Si<sub>3</sub>H<sub>8</sub>* + Br* ⟶ SiH<sub>3</sub>SiH<sub>2</sub>SiH<sub>2</sub>* + HBr* over the Si-terminated tetragonal-phase MoSi<sub>2</sub>(112) slab precovered with 6.5 Br atoms per nm², surface cell area 1.24 nm² by harmonic transition-state theory on optB88-vdW//rev-vdW-DF2 (remark: the same calculation in rev-vdW-DF2 missed its lab check on clean surfaces' barriers; the surface itself rearranges; the layer has a lower arrangement that the search missed; the barrier may be too high, as the path starts above the reactants' lowest state; the layer rearranges into a higher form than its reference, and a lower one may exist) => log10 of the forward rate constant in s⁻¹ (200 °C, per site at unit coverages) -14.6, log10 of the forward rate constant in s⁻¹ (300 °C, per site at unit coverages) -10.0, log10 of the forward rate constant in s⁻¹ (400 °C, per site at unit coverages) -6.7
reaction Cu(dmap)2* + H* → Cu(dmap)* + Hdmap* on Al/Cu-terminated θ-CuAl2(101), Hdmap: 1-dimethylamino-2-propanol, dmap: 1-dimethylamino-2-propoxide by harmonic transition-state theory on RPBE//rev-vdW-DF2 (remark: a bond is so stretched that an adsorbate may be little more than its pieces; the barrier may be far too high, as the path may not begin at the reactant's lowest pose; only an estimate, as no saddle converged) => log10 of the forward rate constant in s⁻¹ (200 °C, per site at unit coverages) 4.7, log10 of the forward rate constant in s⁻¹ (300 °C, per site at unit coverages) 6.1, log10 of the forward rate constant in s⁻¹ (400 °C, per site at unit coverages) 7.1
splitting of surface-bound HCl into surface-bound Cl and H on (112)-oriented, Si-terminated tetragonal WSi<sub>2</sub> predosed with nitrogen to a surface density of 7.2 atoms/nm², surface cell area 1.24 nm² by harmonic transition-state theory on r²SCAN+rVV10//rev-vdW-DF2 (remark: the same calculation in rev-vdW-DF2 missed its lab check on clean surfaces' barriers; the surface itself rearranges; an adsorbed state may be short-lived; the saddle has no imaginary mode on a rigid slab) => log10 of the forward rate constant in s⁻¹ (200 °C) 10.0, log10 of the forward rate constant in s⁻¹ (300 °C) 10.3, log10 of the forward rate constant in s⁻¹ (400 °C) 10.5
reaction Mo(N(CH3)2)4* → Mo(N(CH3)2)3* + N(CH3)2* on Mo(110) precovered with 5.7 CH3 per nm², surface cell area 1.75 nm² by harmonic transition-state theory on optB88-vdW//rev-vdW-DF2 (remark: the same calculation in rev-vdW-DF2 missed its lab check on clean surfaces' barriers; may be too fast, as any rise to the separated fragments isn't counted) => log10 of the forward rate constant in s⁻¹ (200 °C) 7.0, log10 of the forward rate constant in s⁻¹ (300 °C) 7.9, log10 of the forward rate constant in s⁻¹ (400 °C) 8.6
reaction Ru(cymene)(chd)* → Ru(cyclo[CH2CHCHCHCHCH])(cymene)* + H* on Ru(10-15) precovered with 5.9 CO per nm², 1.69 nm² cell, chd: 1,3-cyclohexadiene, cymene: p-cymene by harmonic transition-state theory on optB88-vdW//rev-vdW-DF2 (remark: the same calculation in rev-vdW-DF2 missed its lab check on clean surfaces' barriers; an adsorbate's ring lies on the surface, and has nearly left its metal; the barrier may be too high, as the path starts above the reactants' lowest state; may be too fast, as any rise to the separated fragments isn't counted) => log10 of the forward rate constant in s⁻¹ (200 °C) 7.0, log10 of the forward rate constant in s⁻¹ (300 °C) 8.1, log10 of the forward rate constant in s⁻¹ (400 °C) 8.9
the reaction Co(tmeda)Cl2* → Co(CH3N(CH3)CH2CHN(CH3)CH3)Cl2* + H* on Si-terminated CoSi2(111) precovered with 6.1 I per nm², 1.49 nm² cell, tmeda: tetramethylethylenediamine by harmonic transition-state theory on r²SCAN+rVV10//rev-vdW-DF2 (remark: the same calculation in rev-vdW-DF2 missed its lab check on clean surfaces' barriers; an adsorbed state may be short-lived; the barrier may be too high, as the path starts above the reactants' lowest state; the layer rearranges into a higher form than its reference, and a lower one may exist; the search may have missed a lower arrangement of the layer; may be too fast, as any rise to the separated fragments isn't counted) => log10 of the forward rate constant in s⁻¹ (200 °C) -8.9, log10 of the forward rate constant in s⁻¹ (300 °C) -5.0, log10 of the forward rate constant in s⁻¹ (400 °C) -2.3
the reaction Ir(EtCp)(chd)* → Ir(EtCp)* + chd* on Ir(211) precovered with 5.5 H per nm², 1.82 nm² cell, chd: 1,3-cyclohexadiene by harmonic transition-state theory on r²SCAN+rVV10//rev-vdW-DF2 (remark: the same calculation in rev-vdW-DF2 missed its lab check on clean surfaces' barriers; an adsorbate's ring lies on the surface, and has nearly left its metal; DFT didn't follow the whole path; the saddle is mainly another motion than the bond's breaking; may be too fast, as any rise to the separated fragments isn't counted) => log10 of the forward rate constant in s⁻¹ (200 °C) -2.1, log10 of the forward rate constant in s⁻¹ (300 °C) 0.7, log10 of the forward rate constant in s⁻¹ (400 °C) 2.6
reaction Al(Me-amd)Cl2* → AlCl2* + Me-amd* on Al/Cu-terminated η2-CuAl(001) (axes b < c < a), Me-amd: N,N'-dimethylacetamidinate by harmonic transition-state theory on optB88-vdW//rev-vdW-DF2 (remark: the same calculation in rev-vdW-DF2 missed its lab check on barriers) => log10 of the forward rate constant in s⁻¹ (200 °C) 11.2, log10 of the forward rate constant in s⁻¹ (300 °C) 11.6, log10 of the forward rate constant in s⁻¹ (400 °C) 11.8, log10 of the backward rate constant in s⁻¹ (300 °C, per site at unit coverages) 10.8, log10 of the reaction probability per collision from the gas (300 °C) 0.0
decomposition of adsorbed Si<sub>2</sub>Cl<sub>6</sub> to adsorbed SiCl<sub>2</sub>SiCl<sub>3</sub> and adsorbed Cl on silicon-terminated Mo<sub>3</sub>Si(110) with 8.9 preadsorbed silicon atoms per square nanometer, surface cell area 1.35 nm² by harmonic transition-state theory on optB88-vdW//rev-vdW-DF2 (remark: the same calculation in rev-vdW-DF2 missed its lab check on clean surfaces' barriers; the saddle is mainly another motion than the bond's breaking; may be too fast, as any rise to the separated fragments isn't counted) => log10 of the forward rate constant in s⁻¹ (200 °C) 6.4, log10 of the forward rate constant in s⁻¹ (300 °C) 7.4, log10 of the forward rate constant in s⁻¹ (400 °C) 8.1, log10 of the reaction probability per collision from the gas (300 °C) -3.2
dissociation of adsorbed Al(C<sub>2</sub>H<sub>5</sub>)F into adsorbed AlF and C<sub>2</sub>H<sub>5</sub> on the Al-terminated (110) surface of D0₂₃ ZrAl<sub>3</sub> by harmonic transition-state theory on optB88-vdW//rev-vdW-DF2 (remark: the same calculation in rev-vdW-DF2 missed its lab check on barriers) => log10 of the forward rate constant in s⁻¹ (200 °C) 7.4, log10 of the forward rate constant in s⁻¹ (300 °C) 8.4, log10 of the forward rate constant in s⁻¹ (400 °C) 9.0, log10 of the backward rate constant in s⁻¹ (300 °C, per site at unit coverages) 12.4
decomposition of surface-bound CO<sub>2</sub> to surface-bound CO and oxygen adatom on Rh(100) by harmonic transition-state theory on RPBE//rev-vdW-DF2 (remark: the reactant is unbound in this method, so this means little) => log10 of the forward rate constant in s⁻¹ (200 °C) 11.5, log10 of the forward rate constant in s⁻¹ (300 °C) 11.9, log10 of the forward rate constant in s⁻¹ (400 °C) 12.1
F atom transfer from adsorbed AlFI to the Al-terminated NiAl(100) surface, leaving AlI* by harmonic transition-state theory on rev-vdW-DF2 (remark: this method missed its lab check on barriers) => log10 of the forward rate constant in s⁻¹ (200 °C) 9.4, log10 of the forward rate constant in s⁻¹ (300 °C) 10.0, log10 of the forward rate constant in s⁻¹ (400 °C) 10.3, log10 of the backward rate constant in s⁻¹ (300 °C, per site at unit coverages) 6.5
the reaction Ta(NH3)Cp(CO)4* → Ta(NH3)Cp(CO)3* + CO* on N-terminated ε-TaN(10-11) by harmonic transition-state theory on rev-vdW-DF2 (remark: this method missed its lab check on barriers) => log10 of the forward rate constant in s⁻¹ (200 °C) 11.2, log10 of the forward rate constant in s⁻¹ (300 °C) 11.4, log10 of the forward rate constant in s⁻¹ (400 °C) 11.6, log10 of the backward rate constant in s⁻¹ (300 °C, per site at unit coverages) -2.7
H<sub>2</sub>* dissociation to 2 H* on Al<sub>3</sub>Ta(110) (Al-terminated, 2.9 I/nm² precoverage), surface cell area 1.4 nm² by harmonic transition-state theory on rev-vdW-DF2 (remark: this method missed its lab check on clean surfaces' barriers; the saddle is mainly another motion than the bond's breaking) => log10 of the forward rate constant in s⁻¹ (200 °C) 3.1, log10 of the forward rate constant in s⁻¹ (300 °C) 4.4, log10 of the forward rate constant in s⁻¹ (400 °C) 5.3, log10 of the backward rate constant in s⁻¹ (300 °C, per site at unit coverages) 1.3, log10 of the reaction probability per collision from the gas (300 °C, if the layer doesn't block it) -7.3
the reaction Mo(NH3)Cl3* → Mo(HCl)(NH2)Cl2* on Mo/N-terminated β-Mo2N(001) by harmonic transition-state theory on rev-vdW-DF2 (remark: this method missed its lab check on barriers; the barrier may be far too high, as the path may not begin at the reactant's lowest pose; only an estimate, as no saddle converged) => log10 of the forward rate constant in s⁻¹ (300 °C) 0.0
ligand dissociation over Al-terminated Ni<sub>2</sub>Al<sub>3</sub>(10-11) (*Ni(CH<sub>3</sub>CH(CH<sub>3</sub>)NCHCHNC(CH<sub>3</sub>)CH<sub>3</sub>) → *Ni + *CH<sub>3</sub>CH(CH<sub>3</sub>)NCHCHNC(CH<sub>3</sub>)CH<sub>3</sub>) by harmonic transition-state theory on r²SCAN+rVV10//rev-vdW-DF2 (remark: the same calculation in rev-vdW-DF2 missed its lab check on barriers) => log10 of the forward rate constant in s⁻¹ (200 °C) 6.0, log10 of the forward rate constant in s⁻¹ (300 °C) 7.2, log10 of the forward rate constant in s⁻¹ (400 °C) 8.0, log10 of the backward rate constant in s⁻¹ (300 °C, per site at unit coverages) 5.5